Simulation summary

ScTiMo2C3 in Cm; DFT-r2SCAN; interband contribution to ε2 at 0.5 eV: 58; interband contribution to ε2 at 0.75 eV: 43; interband contribution to ε2 at 1 eV: 34; interband contribution to ε2 at 1.25 eV: 31; interband contribution to ε2 at 1.5 eV: 24; interband contribution to ε2 at 2 eV: 19
CaLa5Ir4 in C2/m, No. 12; DFT-r2SCAN; interband contribution to ε2 at 0.5 eV: 57; interband contribution to ε2 at 0.75 eV: 43; interband contribution to ε2 at 1 eV: 28; interband contribution to ε2 at 1.25 eV: 19; interband contribution to ε2 at 1.5 eV: 14; interband contribution to ε2 at 2 eV: 17